Formula	Space group	System	Functional	Remark	Result
alpha-quartz GeO2	P3_121, trigonal	F hopping between interstitial positions, path: the lowest for long-range travel along one line, charge -1	DFT-HSE06	not checked against measurements	migration energy 0.37 eV
GaAs (F-43m) with Ge replacing 3.12% of the Ga atoms (6.9×10²⁰ cm⁻³)	-	periodically repeated neutral dopants, lattice constants fixed at the undoped r2SCAN values, no SOC	LAK on r2SCAN geometries	the same calculation in HSE06 missed its lab check; the sampled k-points may miss some valleys	shift of the absorption edge to higher energy in the dopant-free host with the same number of extra electrons in jellium 0.636 eV; optical mass m_opt with the donors replaced by host atoms and jellium at the same free-electron count 0.211 m0; unscreened Drude plasma energy with the dopants replaced by jellium at the same free-electron density 2.12 eV
clean Ru(0001)	-	reaction Ru(EtCp)(NC4H4) → C11H12NRu* + H* (by C-H scission; Ru(EtCp)(NC4H4) = (ethylcyclopentadienyl)(pyrrolyl)ruthenium) at a full inhibitor layer of (dimethylamino)trimethylsilane (bound by SiMe3(NMe2) → SiC5H14N* + ½ H2; 1.9 per nm²), lateral cell area 1.57 nm², under 10 Pa of gas	transition-state theory on r2SCAN+rVV10	not checked against measurements; assumes that the H is carried off; from a constrained structure, not a true saddle; the inhibitors move aside, over an unknown barrier; the top may be a constrained point on the way into the layer; with estimated vibrations	log₁₀ of the net reaction rate per surface site (s⁻¹) at 150 °C, side reactions ignored -3.9; log₁₀ of the net reaction rate per surface site (s⁻¹) at 250 °C, side reactions ignored -3.5; log₁₀ of the net reaction rate per surface site (s⁻¹) at 350 °C, side reactions ignored -3.3
L12 Al3Sc	Pm-3m, cubic	Sc-site Au	DFT-r2SCAN	not checked against measurements	minimum principal component of the elastic dipole tensor (positive = expansive) 1.2 eV; second-largest principal component of the elastic dipole tensor (positive if the defect expands the lattice) 1.2 eV; P1 (elastic dipole principal values ordered P1 ≥ P2 ≥ P3, positive for dilatation of the crystal) 3.0 eV
the gas-phase reaction SrCp2 + H2O → SrCp(OH) + CpH	-	-	PBE0-D3(BJ)	not checked against measurements	reaction enthalpy change, ΔH_rxn (298 K) 69.5 kJ mol⁻¹; ΔS(298 K, 1 bar) for the reaction 15 J/(mol K)
the aqueous cleavage of the Ge-O bond of GeH3-OH by HF2⁻	-	3 further explicit waters, etchant at 1 mol/L, associative path	r2SCAN-D4/SMD//B3LYP-D4	this method missed its lab check; no saddle was found, so a constrained structure stands in for it	Gibbs free energy difference ΔG at 25 °C of transition state 1 (Ge-F formation accompanied by H transfer) with respect to the sum of the isolated reactants 55.6 kJ mol⁻¹; G(TS2) − G(separated reactants) for the Ge–O bond-breaking step at 25 °C 29.2 kJ mol⁻¹
Cu(110) surface carrying 11.2 adsorbed nitrogen atoms per nm², with no termination before adsorption	-	reaction NH3(g) → N(surface) + 3/2 H2(g), 0.72 nm² supercell	RPBE//r2SCAN+rVV10	r2SCAN+rVV10 missed its lab check; a rebuilt layer, which a real surface needn't reach	average ΔE of reaction over the coverage range from zero to the present coverage 2.07 eV
clean Si(001)-2×1, strained by +3.0% in its plane	-	reaction SiH2Cl2(g) → SiH2Cl* + Cl* (dissociative adsorption; the two halves go to facing atoms of two dimer rows) at whichever two nearby dimer atoms give the lowest path (bare Si and bare Si), 2.51 nm² cell	transition-state theory on r2SCAN+rVV10	this method missed its lab check on barriers; a bare dimer is flat rather than buckled in some state; a barrierless path may exist; on this stretched face a flat dimer may be lower	log10 of the rate in s⁻¹ per unoccupied site for gas-phase reactant at 1 Torr crossing the barrier at 400 °C 4.2; log10 of the rate in s⁻¹ per unoccupied site for gas-phase reactant at 1 Torr crossing the barrier at 600 °C 3.7; log10 of the rate in s⁻¹ per unoccupied site for gas-phase reactant at 1 Torr crossing the barrier at 800 °C 3.4; log10 of the rate in s⁻¹ per unoccupied site for gas-phase reactant at 1 Torr crossing the barrier at 1000 °C 3.2
gas-phase dissociative ionization e⁻ + MeCHO → HCO⁺ + CH3 + 2 e⁻	-	parent molecule: acetaldehyde	r2SCAN-D4//ωB97X-D3(BJ)	-	thermochemical threshold Eth(0 K) 11.77 eV
gaseous SeH(CF3)	-	name: hydrido(trifluoromethyl)selenium	B2GP-PLYP-D3(BJ)//ωB97X-D3(BJ)	not checked against measurements	adiabatic IP 9.95 eV; adiabatic electron affinity EA_ad 0.21 eV; vertical detachment energy (VDE) of the anion 2.06 eV
ZnInGaO4	R3m, rhombohedral	Ga-site Si, ordered structure, charge state +1, phonon-carrier scattering neglected, defect concentration 1×10²⁰ cm⁻³, directionally averaged	HSE06 (partly with r2SCAN force constants) + T-matrix and Boltzmann transport	the same calculation in r2SCAN missed its lab check on dopants that give free carriers; the real, disordered material conducts heat much less well	lattice thermal conductivity at room temperature with defect scattering from the mass difference only 24.9 W/(m·K)
periclase (MgO)	-	V_{Mg}-mediated Ni_{Mg} diffusion, path: the lowest for long-range travel, charge -2	DFT-HSE06	a rival form or path lies close; the supercell may bias an open shell's anisotropy; not checked against measurements	ΔP_min, lowest principal value of the transition-state elastic dipole tensor less the orientational average of the ground-state one (P > 0 for expansion) 1.0 eV; second-largest eigenvalue of the migration dipole tensor P_sad − ⟨Pgs⟩, ground state averaged over its orientations, positive sign for dilation 1.4 eV; maximum eigenvalue of the elastic dipole difference P_saddle − ⟨Pgs⟩, with ⟨ ⟩ the average over orientations (positive = expansive) 14.4 eV
β-Si3N4	-	antisite Si on the N sublattice paired with Si-site B, charge-state-specific ground-state geometry	DFT-r2SCAN	the supercell may bias an open shell's anisotropy; not checked against measurements	dΔE_f/dε for (001) in-plane biaxial strain (positive in tension), q = +1, εF = 0 at the VBM -446 meV/%; dE_f/dε for uniaxial stress ∥ [100] (ε > 0 in tension, q = +1, EF = E_VBM, min. over orientations) -146 meV/%; maximum strain derivative of the defect formation energy over orientations, uniaxial tension along [100], charge state +1, Fermi level at the VBM -103 meV/%
In-Ga-O in the amorphous phase (In:Ga at. ratio 1:2)	-	O atom (bonded to 2 In and 1 Ga at 1.81 to 2.06 Å), quenched structure 2, no defects	LAK on r2SCAN geometries	such values missed their lab check; a learned potential made the glass	¹⁷O quadrupolar coupling constant C_Q 4.71 MHz
4H-SiC	P6_3mc, hexagonal	Si interstitial, total magnetic moment 1 μB for q = +1 and 0 μB for q = 0	DD-r2SCAN	a lower state was found; one charge is never the lowest (negative U); such values missed their lab check	vertical transition energy for radiative electron capture, initial charge state +1 1.08 eV; vertical electron photoionization energy of the defect in charge state 0 1.94 eV; Eem for hole capture at q = 0 (vertical, if radiative) 1.56 eV; E_abs for hole photoemission to the valence band from q = +1 (vertical) 2.42 eV
pair of neutral Be and Sr atoms in vacuum	-	state: lowest found, energy reference: free atoms	scalar-relativistic ωB97M-V	not checked against measurements	interatomic potential energy U(r) at r = 2.4 Å 1.456 eV; interatomic potential energy U(r) at r = 2.6 Å 0.900 eV; interatomic potential energy U(r) at r = 2.8 Å 0.458 eV; interatomic potential energy U(r) at r = 3 Å 0.202 eV